Cs2K4Pd3C6 (cesium potassium palladium carbide) (C2221, no. 20), temperature: 200 by r2SCAN -> c-axis lattice thermal conductivity at 200 K from the Boltzmann transport equation with r2SCAN 0.55 W m⁻¹ K⁻¹
Mg8CuAg7Sb8 (magnesium copper silver antimonide) (C2, no. 5), temperature: 200 by r²SCAN+rVV10 -> c-axis lattice thermal conductivity at 200 K from the Boltzmann transport equation with r2SCAN 0.74 W m⁻¹ K⁻¹